Simulation summary

Task: estimate the SOGGA11 result for Mg2MnN3 (P-1) (-3% uniaxial strain along [001]).
Answer: maximum local spin moment 0.857 μ_B

Task: estimate the r²SCAN result for Pb4BiSbBr2 (No. 65).
Answer: crystallographic density Dx 8.097 g/cm^3 and mean distance to the closest neighbouring atom 3.188 Å

Q: What does rVV10+SOC give for ErSeI (No. 59) (+0.5% biaxial strain in the (001) plane) (remark: not the ground state)?
A: The magnetization M is 0.90 μB/atom.

Q: What does HSE06 give for KMg4PAs2 (No. 123) (at 3 GPa)?
A: The cell volume per atom is 22.7 Å^3/atom.